YB2C2 (112) surface in P4/mbm | r²SCAN | work function: 2.6 eV